Computed values

Ti5Si3 [P63/mcm], H migration by the interstitial mechanism by PBEsol on rescaled r2SCAN geometries (remark: not checked against measurements) => migration barrier for 3D diffusion without ZPE correction 1.43 eV, ZPE-corrected 3D migration barrier (ZPE from r2SCAN) 1.45 eV